{"compound": "SiN:H (Si-rich, amorphous, H content 13 at.%, model Si₅₂N₅₆H₁₆)", "system": "reaction Si-H + H2 → Si-H + H2 of one molecule with one Si-H bond, at one 1.48 Å bond picked for a low product, with the attacked Si bonded to 2 H and 2 N, and the leaving H to 1 Si, in the product", "method": "r²SCAN+rVV10", "remark": "the glass is a bond-switching model", "distance from the attacked Si to the molecule's attacking H [Å]": 1.48}